Calculated properties

[transition-state theory on r²SCAN+rVV10] vitreous Si2N2O, reaction Si-N + CH3OH → Si-OCH3 + H-N of one molecule with one Si-N bond, for one typical Si–N bond of length 1.75 Å, Si bound to 1 O and 3 N, departing N bound to 3 Si, Si–N–Si angles of 87° and 134° to this bond (remark: not checked against measurements; a learned potential made the glass; other bonds change too; the attacked bond doesn't fully break; no tunnelling or back reaction): log10 of the number of reactions per bond per second at 400 °C when equilibrated with the gas at 1 bar = -18.2, log10 of the number of reactions per bond per second at 900 °C when equilibrated with the gas at 1 bar = -9.0
[HSE06 on r²SCAN geometries] In-Ga-Zn oxide (amorphous, 1:2:1 metal atomic ratio), Ga atom (bonded to 4 O at 1.84 to 1.93 Å), quenched, defect-free, sample ID 6 (remark: such values missed their lab check; a learned potential made the glass): C_Q(⁷¹Ga) = 23.5 MHz
[GGA-PBEsol] Sn_3 on clean TiC(100), most stable configuration found, no reaction with the surface (remark: the same calculation in r2SCAN+rVV10 missed its lab check; the program warned about an electronic state): binding energy per atom relative to free atoms (positive = bound) = 3.87 eV
[RPBE//r²SCAN+rVV10] Ge(100)(2×1) with two H atoms per dimer (one on each Ge), etch step (*Ge)2(*GeH)GeH + Br(g) → (*Ge)2(*GeH)Ge• + HBr(g) (Br• taking H), 1.28 nm² surface cell (remark: not checked against measurements; a state is metallic, and so sensitive to the k-mesh; the gas has taken charge in one state, which semilocal DFT tends to put too low; without the halogen atom's spin-orbit coupling): pre-reaction adsorption energy (negative = favorable) = -1.04 eV
[r²SCAN+rVV10 on rescaled r²SCAN geometries] RuO2 (#136), interstitial N diffusion, in its equilibrium configuration N kicks out a host O atom and occupies its site (remark: not checked against measurements; run without spin, though r2SCAN would give the crystal moments): migration energy for three-dimensional diffusion excluding zero-point energy = 1.37 eV, migration energy E_m for three-dimensional diffusion including r2SCAN ZPE = 1.33 eV
[RPBE//r²SCAN+rVV10] α-cristobalite SiO2(101) with a single-silanol density of 4.9 nm⁻², reaction Mg-O-H* + SiMe3(NMe2) → Mg-O-SiMe3* + HNMe2 (next cycle's ligand exchange; following O-H* + MgCp2 → O-Mg(C5H5)* + CpH and then O-Mg(C5H5)* + H2O → O-Mg(OH)* + CpH; the grafted Mg is bonded to two O and one OH of the surface), 1.63 nm² supercell (remark: r2SCAN+rVV10 missed its lab check on barriers; a higher saddle may lie on the way; the reference surface relaxed to a lower form; the saddle covers only part of the step; the starting fragment isn't quite the equation's): barrier height ΔE‡ referenced to the adsorbed reactant state = 0.83 eV, relative energy of the TS (separated reactants = 0) = 0.56 eV
[LC-ωPBE-D3(BJ)/SMD//B3LYP-D4] Br2-induced oxidation in water of the Ga–As linkage in a Ga(OH)2(H2O)–AsH2 cluster representing GaAs, stepwise oxidation mechanism, 3 additional explicit waters, etchant concentration 1 mol/L (remark: this method missed its lab check; includes the metal's uptake of water; the metal may hold too few waters): ΔG_INT1 vs. separate reactants (oxidant split, bond unbroken, no new ligand other than H2O on the metal, 25 °C) = -162.1 kJ mol⁻¹
[rev-vdW-DF2//r²SCAN+rVV10] hydroxylated bixbyite In2O3(111) surface with a bridging OH density of 3.4 nm⁻², reaction O-ZnCl* + H2O → O-Zn(OH)* + HCl (co-reactant's ligand exchange; following O-H* + ZnCl2 → O-ZnCl* + HCl; the grafted Zn is bonded to one O and one OH of the surface), 1.78 nm² surface cell (remark: r2SCAN+rVV10 missed its lab check on barriers; a lower path may exist; no saddle was found): forward reaction barrier from the adsorbed state = 2.29 eV